Q: What does r²SCAN, harmonic give for Mn2Pd3CuIn2 (R3m)?
A: The r2SCAN-calculated lowest optical vibrational frequency at Γ (minus sign for imaginary modes) is 59 cm⁻¹, the highest q = 0 phonon frequency from the analytic part of the r2SCAN dynamical matrix is 189 cm⁻¹, the lowest phonon frequency at cell-doubling wave vectors from r2SCAN (negative values denote imaginary modes) is 36 cm⁻¹, the largest imaginary phonon frequency (r2SCAN, given as negative, 0 if none) is 0 cm⁻¹, the maximum phonon energy ħω_max (r²SCAN) is 202 cm⁻¹ and the mean vibrational frequency from the r²SCAN functional is 131 cm⁻¹.

Q: What does r2SCAN meta-GGA give for a (010)-oriented surface of V8MoCr2 (C2/m, monoclinic)?
A: The WF is 3.70 eV.

Q: What does r2SCAN meta-GGA give for Co8GeSi2 (Immm, orthorhombic)?
A: The highest magnetic moment on any atom is 1.90 μB, the magnetisation μ0M is 1.00 T, the absolute value of the spin polarization at EF is 37 % and the energy advantage of parallel spin alignment over the best alternative arrangement is 56 meV per magnetic atom.

Q: What does r²SCAN, harmonic give for Zr2S3 (C2/m, monoclinic)?
A: The r2SCAN-calculated lowest optical vibrational frequency at Γ (minus sign for imaginary modes) is 87 cm⁻¹, the highest q = 0 phonon frequency from the analytic part of the r2SCAN dynamical matrix is 380 cm⁻¹, the lowest phonon frequency at cell-doubling wave vectors from r2SCAN (negative values denote imaginary modes) is -72 cm⁻¹, the largest imaginary phonon frequency (r2SCAN, given as negative, 0 if none) is -72 cm⁻¹ and the maximum phonon energy ħω_max (r²SCAN) is 380 cm⁻¹.

Q: What does r2SCAN meta-GGA give for the (103) surface of MgMnTe2 (I-42d)?
A: The γ_surf is 0.51 J/m2.

Task: estimate the r2SCAN meta-GGA result for TiTaAlC (P6_3mc, hexagonal).
Answer: modulus of elasticity in shear 134 GPa and Young modulus 321 GPa

Task: estimate the derived from r²SCAN and from diffusion Monte Carlo on cohesion (with LDA's fixed nodes) result for Al2CS (I-42d, tetragonal).
Answer: DMC cohesive energy density 0.338 eV/Å³

Task: estimate the r2SCAN meta-GGA result for Ca2Ta2O7 (P21).
Answer: E_f -3.33 eV atom⁻¹

Task: estimate the r²SCAN+rVV10 result for wurtzite boron phosphide.
Answer: net spin moment 0.00 μB/atom

Q: What does r2SCAN meta-GGA give for ZrNiSi2 (Cmcm, orthorhombic)?
A: The volume is 14.5 Å³/atom.

Q: What does r²SCAN+rVV10 give for Gd3NCl6 (P-1, triclinic)?
A: The volume is 23.7 Å³/atom.

Task: estimate the AFQMC on cohesion (with the RPA's size correction) result for Ca4AsI5 (C2/m, monoclinic).
Answer: E_coh (AFQMC) 3.52 eV atom⁻¹ and relative correlation contribution to the cohesive energy 30 %

Task: estimate the r2SCAN meta-GGA result for Zn4Se3S (R3m).
Answer: E_f -0.87 eV atom⁻¹

Q: What does r2SCAN meta-GGA give for Cd2Ge2As3N (C2, monoclinic)?
A: The compression modulus is 74 GPa.

Task: estimate the HSE06 hybrid DFT result for Na2Bi4O7 (C2/c, monoclinic).
Answer: calculated band gap 3.79 eV

Task: estimate the r²SCAN+U result for MgNiAs2O6 (P1).
Answer: calculated band gap 3.27 eV

Q: What does HSE06 hybrid DFT give for BaSrS2 (P4/mmm)?
A: The volume is 30.4 Å³/atom.

Q: What does r²SCAN+rVV10 give for a (011)-oriented surface of gunningite (ZnSO4·H2O)?
A: The VBM depth below vacuum is 7.77 eV.

Task: estimate the r2SCAN meta-GGA result for Sr3OTe2 (Pnma).
Answer: volume 31.6 Å³/atom

Task: estimate the r²SCAN+rVV10 result for RbSc5Te8 (C2/m, monoclinic).
Answer: volume 31.4 Å³/atom

Q: What does r2SCAN meta-GGA give for CrWO4 (Cmmm, orthorhombic)?
A: The highest magnetic moment on any atom is 2.36 μB, the magnetisation μ0M is 0.00 T and the energy advantage of parallel spin alignment over the best alternative arrangement is -40 meV per magnetic atom.

Q: What does r2SCAN meta-GGA give for Ba3SrSb2O9 (P-1, triclinic)?
A: The calculated density is 5.99 g/cm³, the energy relative to competing phases is -42 meV atom⁻¹ and the E_coh is 5.11 eV atom⁻¹.

Q: What does HSE06 hybrid DFT give for magnesium zirconate (R-3, rhombohedral)?
A: The calculated band gap is 6.31 eV.

Task: estimate the r2SCAN meta-GGA result for AlSbO3 (R-3, rhombohedral).
Answer: E_f -2.38 eV atom⁻¹

Task: estimate the HSE06 hybrid DFT result for BaSrDyBiO6 (F-43m) (remark: 4f levels left out).
Answer: calculated band gap 3.85 eV

Task: estimate the r2SCAN meta-GGA result for the (111) surface of Ti5In4Al (P4/mmm).
Answer: γ_surf 1.37 J/m2

Q: What does r2SCAN meta-GGA give for CdAl4P4Se (I-4, tetragonal)?
A: The E_f is -0.68 eV atom⁻¹.

Q: What does r²SCAN+rVV10 give for the (01-15) surface of Rb6Au2Se (R-3m)?
A: The WF is 1.78 eV.

Task: estimate the DFT (PBEsol) result for a (100)-oriented surface of Lu6Ni2Sn (Immm, orthorhombic) (no spin).
Answer: WF 3.07 eV

Q: What does r2SCAN meta-GGA give for Ti6PdIn (Pm-3)?
A: The highest magnetic moment on any atom is 0.37 μB, the magnetisation μ0M is 0.00 T, the absolute value of the spin polarization at EF is 0.00 % and the energy advantage of parallel spin alignment over the best alternative arrangement is -6 meV per magnetic atom.

Q: What does r2SCAN meta-GGA give for a (210)-oriented surface of BaIn6 (P4/nbm, tetragonal)?
A: The γ_surf is 0.55 J/m2.

Task: estimate the HSE06 hybrid DFT result for Cs2AgMnCl6 (I4/mmm, tetragonal).
Answer: E_f -1.52 eV atom⁻¹